When thermal atomic layer deposition of copper on Cu(111) from Cu(dmap)2, HI and H2 dosed in that order (doses: 10 Pa for 2 s then 100 Pa for 10 s then 100 Pa for 10 s, with 5 s purges, dmap: 1-dimethylamino-2-propoxide) is calculated with a mean-field microkinetic model on optB88-vdW//rev-vdW-DF2 (worse than guessing on published processes) (remark: this model missed its lab check; deposition by the precursor itself is probably false at low temperatures; the precursor already loosens a ligand as it lands; the model has no sink for the precursor's carbon, so any that stays limits growth; unlimited, CVD-like growth from an endless supply of gas), the net Cu growth per cycle at 100 °C is 88 atoms/nm², the net Cu growth per cycle at 200 °C is 8300 atoms/nm², the net Cu growth per cycle at 300 °C is 120000 atoms/nm² and the net Cu growth per cycle at 400 °C is 120000 atoms/nm².